Computed values

## AgAlCsF6 [C2]
DFT-r2SCAN results
electronic density of states near the Fermi level (within about 0.2 eV): 0.620 states/eV per atom

## Au2ScSn [P4/mmm]
OFR2 results
electronic density of states near the Fermi level (within about 0.2 eV): 0.523 states/eV per atom
average Fermi velocity: 6.803 10⁵ m/s

## Zr2WN3 [P-3m1]
LAK results
electronic density of states near the Fermi level (within about 0.2 eV): 0.448 states/eV per atom

## NbSi [Pnma]
r²SCAN-L results
electronic density of states near the Fermi level (within about 0.2 eV): 0.561 states/eV per atom

## Ni2Ga2Al [P-3m1]
DFT (LDA) results
electronic density of states near the Fermi level (within about 0.2 eV): 0.263 states/eV per atom

## Al3Pd2Sr [P6/mmm], using the SrCu2Al3 cell parameters
DFT-PBEsol results
electronic density of states near the Fermi level (within about 0.2 eV): 0.608 states/eV per atom

## Ni5Ta [Cmmm], (001) biaxial strain, ε_∥ = -2.25%, ε_⊥ = 0
mBEEF results
electronic density of states near the Fermi level (within about 0.2 eV): 0.785 states/eV per atom

## CuRhTe4 [P2/m], under uniaxial strain of +1.6% in the [100] direction
PBEsol+SOC results
electronic density of states near the Fermi level (within about 0.2 eV): 0.397 states/eV per atom